DFT results

* TiVCu3Cd3 [P4mm]: GGA-PBE (remark: doubtful: it includes the strain energy of another functional's geometry) formation energy 0.20 eV per atom
* BiSbSeTe2 [R3m]: PBE+D3(BJ) formation energy -0.24 eV per atom
* Hf4SSe6Te [P3m1]: PET-MAD-S 1.6 (machine-learned potential) (remark: doubtful: it includes the strain energy of another functional's geometry) formation energy -1.49 eV per atom
* PtNi3GeSi3 [Pm]: PW91 (remark: doubtful: it includes the strain energy of another functional's geometry) formation energy -0.47 eV per atom
* Na4CTe6O [P-62m]: SevenNet-0 (machine-learned potential) (remark: doubtful: it relaxed to a cell whose proportions differ from the given one's by over 8%) formation energy -0.19 eV per atom
* Mo2Nb3C2N3 [Amm2]: GGA-PBE formation energy -0.71 eV per atom
* LaPd2As2 [I4/mmm]: GGA-PBE formation energy -0.91 eV per atom
* Pd2CuSn [P-6m2]: rSCAN (remark: doubtful: it includes the strain energy of another functional's geometry) formation energy -0.14 eV per atom